Computed values

When a Ga atom (bonded to 4 O; 3.78 Å from the defect) at interstitial H (charge -1; as H on metal; nearest metals Ga at 1.7 Å, In at 2.0 Å, In at 2.7 Å, Ga at 3.1 Å and Ga at 3.1 Å) in amorphous InGaZnO4 (cooled at 270 K/ps) is calculated with HSE06 on r2SCAN geometries (remark: such values missed their lab check; a learned potential made the glass; usually not the lowest form at this charge; the sign means little, as η is near 1), the NQCC C_Q for Ga-71 is 13.1 MHz.